DFT results

the In_Mo defect 4.1 Å beneath the Si-terminated (110) surface of Mo3Si was studied in r2SCAN+rVV10 on rescaled rev-vdW-DF2 geometries (remark: the same calculation in rev-vdW-DF2 missed its lab check on pure metals), where its formation energy of substitutional In at the Mo site relative to InH3(g) − 3/2 H2(g) and Mo(s) equals 0.82 eV. the reaction W(CH3NCH2)(N(CH3)2)* → W(N(CH3)2)* + CH3NCH2* on W(110) was studied in rev-vdW-DF2 (remark: this method missed its lab check), where its E_a from the adsorbed reactant equals 1.16 eV. The reaction Ru(chd)(CO)3 → Ru(chd)(CO)2* + CO (Ru(chd)(CO)3 = tricarbonyl(1,3-cyclohexadiene)ruthenium) at a full inhibitor layer of butylphosphonic acid (bound by BuPO3H2 + OH* → PC4H10O3* + H2O; 3.4 per nm²) on amorphous SiO2 with 4.1 OH per nm² (1.45 nm² cell, gas at 10 Pa) was studied in transition-state theory on rev-vdW-DF2//r2SCAN+rVV10 (remark: not checked against measurements; from a constrained structure, not a true saddle; one patch of a glass that a learned potential made; the slab has a lower form; with estimated vibrations), where its log10 of the forward rate constant from the adsorbed state (s⁻¹) at 250 °C equals -27.0. Within ωB97M-V//ωB97X-D3(BJ), the gas-phase ion-pair dissociation e⁻ + PH2I → PH2⁺ + I⁻ + e⁻ (remark: not checked against measurements) is found to have a thermodynamic threshold energy at 0 K of 8.85 eV. An H atom (neighbours Zn at 1.76 Å (which has 4 O); nearest O at 2.49 and 2.56 Å) with the most spin in its sphere at interstitial H (charge 0; as H on metal; nearest metals Zn at 1.8 Å, In at 2.7 Å, In at 3.0 Å, Zn at 3.4 Å and Zn at 3.5 Å) in low-density a-InGaZnO4 model with ρ = 5.24 g·cm⁻³ was studied in r2SCAN (remark: a learned potential made the glass; this form is never the stable one in HSE06), where its spin-up minus spin-down s-electron count in the atomic PAW sphere equals 0.282 electrons. P21/c HfO2 with 3.12% of the cations replaced by Al and 3.12% by Nb (no applied stress, one SQS realization with cell contents Hf30AlNbO64) was studied in PBEsol (remark: not checked against measurements), where its energy relative to the polar orthorhombic Pca2_1 phase equals -63.5 meV per formula unit. Within HSE06 on r2SCAN geometries, an O atom (bonded to 3 In at 2.05 to 2.26 Å) in amorphous In-Zn oxide (In:Zn = 2:1) (defect-free, quenched sample 2) (remark: such values missed their lab check; a learned potential made the glass) is found to have an oxygen-17 quadrupolar coupling C_Q of 5.02 MHz. Within r2SCAN+rVV10, tetragonal (P42/nmc) HfO2:Ca with Ca at a cation-site fraction of 6.25% and compensating V_O at an O-site fraction of 3.12% (no applied stress, one SQS realization with cell contents Hf30Ca2O62) (remark: this method missed its lab check; the tetragonal cell is distorted, and is tetragonal only on average) is found to have an energy relative to the polar orthorhombic Pca2_1 phase of -10.1 meV per formula unit. Within B3LYP-D4/C-PCM with 12 explicit outer waters, the FeF6³⁻ ion in water solution (octahedral sextet, five unpaired electrons) is found to have a ⟨d(Fe–F)⟩ of 1.970 Å, a hydrogen-bond number N_HB (donor: solute, acceptor: outer waters) of 0.00 and a no. of H-bonds accepted from outer H₂O of 10. Within harmonic transition-state theory on optB88-vdW//rev-vdW-DF2, the reaction Ir(hfac)* + O* → Ir(CF3C(O)CC(CF3)O)* + OH* on Ir(111) (hfac: hexafluoroacetylacetonate) (remark: the same calculation in rev-vdW-DF2 missed its lab check on barriers; the barrier may be too low, as DFT didn't follow the whole path) is found to have a log10 of the forward rate constant in s⁻¹ at 200 °C, per site at unit coverages of -6.2, a log10 of the forward rate constant in s⁻¹ at 300 °C, per site at unit coverages of -2.9, a log10 of the forward rate constant in s⁻¹ at 400 °C, per site at unit coverages of -0.6 and a log10(k_rev/s⁻¹) at 300 °C, per site at unit coverages of 0.9. Within PBE0-D3(BJ)//ωB97X-D3(BJ), the gas-phase dissociative ionization e⁻ + ZrI3 → ZrI2 + I⁺ + 2 e⁻ (remark: not checked against measurements; includes a large, rough spin-orbit shift) is found to have a thermodynamic threshold energy at 0 K of 14.08 eV. the dissociation of adsorbed CH3NHCH2 into adsorbed CH3NHCH and H on Co(0001) was studied in rev-vdW-DF2 (remark: this method missed its lab check), where its E_a from the adsorbed reactant equals 0.48 eV. The reaction Mo(cht)(CO)2* + H2 → MoH(CO)2(cht·H)* on NH2/NH-terminated amorphous Si3N4 (4.3 and 4.3 groups/nm², respectively) following the adsorption step Mo(cht)(CO)3 → Mo(cht)(CO)2* + CO (slab cell with a surface area of 1.16 nm²) was studied in r2SCAN+rVV10 (remark: not checked against measurements; its edge-sharing tetrahedra may be unusually reactive; one patch of a glass that a learned potential made; the slab has a lower form), where its reaction energy from the separated reactants to the adsorbed products equals 0.37 eV. Within r2SCAN+rVV10, the reaction Hf-O + CH3OH → Hf-OCH3 + H-O of one molecule with one Hf-O bond in amorphous HfO2 (at one 2.12 Å bond picked as typical, with the attacked Hf bonded to 6 O, and the leaving O to 4 Hf at angles of 89°, 102° and 137° to the bond, before the molecule comes) (remark: a learned potential made the glass) is found to have a Bader effective charge of the Hf being attacked of 2.63 e and a QTAIM charge of the leaving O atom of -1.33 e. The vacancy–H complex (V_O–H_i) in wurtzite ZnO (spin-polarized, total moment 0 μB at charge state +3 and 1 μB at charge state +2, not the lowest-energy structure but a metastable one at charge state +3) was studied in HSE06 (remark: one charge is never the lowest (negative U); the pair isn't bound at some charges; one vibration describes it poorly; from an extrapolated curve; such values missed their lab check), where its Huang–Rhys factor in charge state +2, starting from the geometry of charge state +3 equals 63. Within transition-state theory on r2SCAN+rVV10, the reaction Si2H6(g) → SiH3* + SiH3* (dissociative adsorption) at neighbouring atoms of two dimers in one row (bare Si and bare Si) on H/Si(001)-(2×1), H-covered everywhere but the reaction site (lateral cell area of 2.36 nm²) (remark: this method missed its lab check on barriers) is found to have a log rate (base 10, s⁻¹ per free site) with the gas at 1 Torr as the initial state, at 400 °C of 2.1, a log rate (base 10, s⁻¹ per free site) with the gas at 1 Torr as the initial state, at 600 °C of 2.1, a log rate (base 10, s⁻¹ per free site) with the gas at 1 Torr as the initial state, at 800 °C of 2.1, a log rate (base 10, s⁻¹ per free site) with the gas at 1 Torr as the initial state, at 1000 °C of 2.2, a base-10 logarithm of the rate constant (s⁻¹) at 400 °C, with the adsorbed state as the initial state of 9.5 and a base-10 logarithm of the rate constant (s⁻¹) at 600 °C, with the adsorbed state as the initial state of 10.0.